Simulation summary

am-InGaZnO4, Ga atom (bonded to 4 O at 1.82 to 2.05 Å), no defects, quench #2
functional: HSE06 on r²SCAN geometries
remark: such values missed their lab check; a learned potential made the glass
⁷¹Ga quadrupolar coupling constant C_Q: 29.3 MHz